- La₃Zn₂Si (Cmmm, No. 65): PET-OMat-S (machine-learned potential) volume per atom 26 Å3/atom